DFT results

- AuLiO2 [C2/m, No. 12]: r²SCAN magnetic moment 0.00 μB per atom
- HfTe2 [P63mc]: r2SCAN+rVV10 volume 31.4 Å³ per atom
- ReAlSi [Cmcm]: DFT-LDA volume 13.2 Å³ per atom
- GaSb–GaAs alloy (10% GaAs) doped with Zn to 10^18.85 cm⁻³, grown at 500 °C, anion share 0.7 and a hydrogen partial pressure of 10^−1 bar, with a post-growth anneal at 400 °C: VASP (PBEsol with hybrid band edges) log10 of the holes per cm³ 18.85, acceptor level 0.0118 eV, log10 of the compensating charge per cm³ 13.99, supersaturation -0.486 eV
- Ga2BaSi2(116) [I4/mmm, No. 139]: r²SCAN work function 3.39 eV
- TaTl3S4(110) [I-43m, No. 217]: HSE06, with the vacuum from r2SCAN+rVV10 ionisation energy by HSE06 at the most stable face 5.88 eV, electron affinity by HSE06 2.65 eV
- SnInSc [I41/amd, No. 141]: GGA-PBE formation energy -0.43 eV per atom
- 2H delafossite AlAuO2: evGW0 theoretical band gap 2.04 eV
- Bi3LaCa3 [R3c, No. 161]: HSE theoretical least direct gap 0.91 eV
- TlLa3 [Pm-3m, No. 221]: GGA-PBE magnetic moment 0.00 μB per atom
- Zn2SiSe4 [I-4, No. 82]: r2SCAN+rVV10 formation energy -0.68 eV per atom
- NiAs-type SnCu: r²SCAN density 8.14 g/cm³, energy above competing phases 11 meV/atom, cohesive energy 3.57 eV/atom, states at Fermi level 0.31 per eV per atom
- crystal of ZnTe grown at anion share 0.2 and a temperature of 1000 °C, with phosphorus doping of 10^19.22 per cm³: VASP (PBEsol with hybrid band edges) log10 of the holes per cm³ 19.20, log10 of the compensating charge per cm³ 17.94, supersaturation -0.0919 eV
- Ag2RhO2 [P-3m1]: r²SCAN volume 13.8 Å³ per atom
- H/Ge1Si2/H under 1% tensile strain at an electron density of 6×10¹² cm⁻²: our DFT code (LDA, rigid bands) Stark shift of the gap 70 meV, capacitance-equivalent thickness 1.77 nm
- smithsonite (ZnCO3) [R-3c]: r²SCAN hole self-trapping energy 0.37 eV, depth of the self-trapped hole's level 1.17 eV
- CdN2H6I2 [Imma, No. 74]: r2SCAN+rVV10 magnetic moment 0.00 μB per atom
- Ni4MgAc [F-43m, No. 216]: r²SCAN magnetic moment 0.13 μB per atom
- V3B5As(0001) [P-3m1, No. 164]: r²SCAN work function 5.39 eV
- BaZnBiSb [I4/mmm], (102) surface: r2SCAN+rVV10 surface energy 0.63 J/m²
- CeLi2P2 [P-3m1, No. 164]: r²SCAN magnetic moment 0.00 μB per atom
- WS2–MoS2 alloy (30% MoS2) doped with Nb to 10^19.5 cm⁻³, grown at 900 °C, anion share 1 and a hydrogen partial pressure of 10^−4 bar, with a post-growth anneal at 550 °C: VASP (PBEsol with hybrid band edges) (remark: hydrogen from H2 or its compound with the anion, whichever gives it the lower chemical potential) log10 of the holes per cm³ 18.29, acceptor level 0.184 eV, supersaturation -0.496 eV
- GaSe, doped with 10^18 cm⁻³ Cd, grown at 600 °C with anion share 1: VASP (PBEsol) (remark: in holes, at the solubility limit) log10 of the doping limit per cm³ 17.24
- PaC [Pmm2, No. 25]: r2SCAN+rVV10 magnetic moment 0.00 μB per atom